Relaxed structures from a DFT study of N on O's site next to a vacancy of Y in Y2O3 (Ia-3); on the Y site with 6 O at a mean 2.28 Å

They can include metastable forms, forms that only their symmetry keeps from distorting, and reference structures, such as a clean host or a free molecule. Many lattices were held, and may come from another functional. Learned potentials proposed many of the starting structures, and made any amorphous part.

A supercell with the defect (1 N, 95 O and 63 Y atoms, charge -3, net moment 1 μB), relaxed in HSE06:
159
Lattice="0 -10.6089 -10.6089 -10.6089 10.6089 0 10.6089 0 -10.6089" pbc="T T T"
O 6.798 -6.688 -20.173
O 9.567 -9.124 -19.84
O 1.376 -1.041 -19.732
Y 7.615 -5.307 -18.572
Y -2.305 0.002 -18.565
Y 5.334 -2.639 -18.215
Y -0.004 2.647 -18.215
O 9.225 -6.358 -17.393
O 3.943 -4.252 -17.393
O 1.373 1.029 -17.428
O 6.358 -6.786 -17.276
O 1.044 -3.809 -17.296
O -1.058 -1.499 -17.309
O 6.813 -3.914 -16.952
O 3.823 -1.384 -16.963
O -1.503 1.38 -16.965
Y 5.305 -10.607 -15.912
Y 7.972 -7.606 -15.883
Y 5.319 -5.292 -15.901
Y 2.651 -2.999 -15.912
Y -2.665 -2.315 -15.921
Y -0.007 -0.012 -15.902
Y 2.637 2.278 -15.913
O 3.823 -6.666 -14.864
O -1.535 -3.967 -14.905
O 9.126 -3.91 -14.862
O 1.468 -1.401 -14.926
O -3.834 1.388 -14.888
O -4.284 -1.511 -14.561
O 1.011 1.483 -14.596
O 4.265 -3.8 -14.523
O 6.357 -1.484 -14.523
O -1.412 -1.069 -14.461
O 3.93 1.04 -14.453
O -1.031 3.844 -14.529
O 3.919 -9.562 -14.421
O 6.695 -6.341 -14.406
O 1.381 -4.287 -14.45
Y 5.302 -7.96 -13.608
Y -0.02 -2.674 -13.642
Y -2.327 -5.314 -13.266
Y -2.991 0.02 -13.26
Y 7.609 0.005 -13.261
Y 3.001 -5.279 -13.248
Y 2.285 0.01 -13.197
Y -2.278 5.305 -13.243
Y 0 -7.958 -12.917
Y -5.305 -2.656 -12.929
Y 5.304 -2.636 -12.89
Y 0.029 2.617 -12.893
O -1.546 1.282 -12.339
O 1.385 -6.364 -12.119
O -3.959 -4.282 -12.124
O 6.7 -4.254 -12.091
N 1.194 -1.685 -12.062
O -6.702 -1.063 -12.111
O 3.984 -1.027 -12.089
O 1.388 4.37 -12.067
O 4.251 -6.788 -11.996
O -1.094 -3.846 -12.022
O -4.355 1.458 -12.001
O 6.364 1.512 -11.995
O 4.279 3.84 -11.996
O -1.038 6.827 -11.979
O 1.721 1.576 -11.883
O 1.486 -9.234 -11.652
O -1.496 -6.703 -11.672
O -3.832 -1.397 -11.678
O 3.85 -3.932 -11.639
O 6.823 -1.369 -11.647
O -1.478 3.991 -11.617
Y 2.648 -7.609 -10.613
Y -5.304 -5.299 -10.609
Y 0 -5.286 -10.633
Y -2.647 -2.992 -10.594
Y -7.957 -2.307 -10.61
Y -5.3 -0.014 -10.621
Y 5.302 0.02 -10.607
Y -2.603 2.281 -10.646
Y 7.96 2.31 -10.609
Y 2.651 3.009 -10.624
Y -5.299 5.294 -10.613
Y 0.008 5.306 -10.596
Y -2.653 7.609 -10.604
Y 2.663 -2.32 -10.512
O 1.488 -4.006 -9.576
O -6.822 1.368 -9.575
O -3.838 3.916 -9.582
O -1.488 9.234 -9.566
O 3.833 1.404 -9.548
O 1.5 6.703 -9.544
O -1.713 -1.545 -9.339
O 1.034 -6.828 -9.24
O -1.386 -4.355 -9.157
O -4.275 -3.832 -9.222
O -6.362 -1.51 -9.226
O 4.385 -1.439 -9.204
O 1.064 3.839 -9.211
O -4.258 6.78 -9.226
O -3.985 1.004 -9.136
O 6.702 1.065 -9.111
O -1.274 1.719 -9.07
O -6.694 4.247 -9.127
O 3.951 4.286 -9.094
O -1.386 6.365 -9.099
O 1.566 -1.297 -8.86
Y -0.029 -2.612 -8.324
Y -5.3 2.629 -8.334
Y 5.306 2.66 -8.294
Y -0.001 7.959 -8.301
Y 2.279 -5.316 -7.968
Y -7.606 -0.006 -7.961
Y -2.281 0.029 -8.01
Y 3 -0.012 -7.956
Y -3.004 5.273 -7.973
Y 2.316 5.308 -7.95
Y -0.02 2.645 -7.623
Y -5.296 7.959 -7.605
O -3.92 -1.029 -6.77
O 1.399 1.067 -6.779
O -1.388 4.272 -6.781
O -6.696 6.342 -6.814
O -3.916 9.565 -6.797
O 1.027 -3.847 -6.684
O -6.354 1.481 -6.7
O 4.281 1.516 -6.659
O -4.268 3.795 -6.698
O -1.008 -1.479 -6.624
O -9.13 3.905 -6.352
O -3.826 6.664 -6.362
O 3.838 -1.385 -6.328
O -1.458 1.387 -6.26
O 1.511 3.949 -6.332
Y 0 -5.304 -5.304
Y -2.633 -2.277 -5.309
Y -5.303 0 -5.305
Y 0.014 0.009 -5.313
Y 2.656 2.318 -5.306
Y -2.651 2.993 -5.306
Y -5.32 5.29 -5.321
Y -0.004 5.294 -5.312
Y -7.972 7.608 -5.338
O -3.822 1.383 -4.255
O -6.814 3.917 -4.27
O 1.508 -1.382 -4.248
O 1.063 1.5 -3.911
O -1.049 3.804 -3.922
O -6.356 6.787 -3.946
O -1.37 -1.034 -3.789
O -3.947 4.249 -3.83
O -9.225 6.359 -3.827
Y 0.005 -2.648 -3.003
Y -5.332 2.643 -3.004
Y 2.307 0 -2.654
Y -7.611 5.312 -2.651
O -1.376 1.041 -1.487
O -9.568 9.122 -1.377
O -6.8 6.693 -1.047
Y 0 -0.001 -0.001
